DFT results

DD-PBE0 on HSE06 geometries predicts that Hf_Al–S_N in AlN (charge 0, spin 1, about C3v symmetry, nucleus: S with 3 Al at 2.19 Å and 1 Hf at 2.40 Å, part of the defect, 2.4 Å from the atom with the most spin) (remark: the isotropic part lacks core polarization) has an A_iso(³³S) of -13.7 MHz and a b(³³S) [A∥ = a + 2b] of -0.61 MHz. PBEsol on HSE06 geometries gives Ga on Si's site next to S on Si's site in diamond cubic Si (Fd-3m) (charge 0, spin 1/2, about C3v symmetry, nucleus: S with 3 Si at 2.39 to 2.40 Å and 1 Ga at 2.59 Å, part of the defect, 2.39 Å from the atom with the most spin) (remark: probably depends on the cell's size; the isotropic part lacks core polarization) an A_iso(³³S) of 188 MHz and a b(³³S) [A∥ = a + 2b] of 1.35 MHz.